Calculated properties

Formula & Space group & Case & Functional & Distance from O to its nearest atom (in the bulk) [Å] & Löwdin charge of O (in the bulk) [e] \\
\hline
Ta & Im-3m & interstitial O at the ⟨100⟩ edge dislocation, Burgers vector ⟨100⟩, line along ⟨011⟩, glide plane (011), one defect per 9.3 Å of line & GGA-PBEsol & 2.02 & -0.49 \\